Simulation summary

1. the gas-phase dissociative electron attachment e⁻ + BHCl2 → BHCl⁻ + Cl: ωB97M-V//ωB97X-D3(BJ) (remark: not checked against measurements) thermochemical threshold energy at 0 K 4.56 eV
2. orthorhombic rhodium silicide (RhSi) (space group Pnma), 0.2 at% Rh above stoichiometry: r2SCAN + dilute-defect thermodynamics (remark: this method missed its lab check on diffusion in compounds; a lower path may exist) effective activation energy at 300 °C of diffusion by the Rh vacancy, formation plus migration (along b) 6.60 eV, effective activation energy at 300 °C of diffusion by the Rh antisite-vacancy pair, formation plus migration (along b) 0.83 eV, effective activation energy at 300 °C of diffusion by the Si antisite-vacancy pair, formation plus migration (along b) 12.13 eV, effective activation energy at 300 °C of diffusion by the divacancy, formation plus migration (along b) 4.96 eV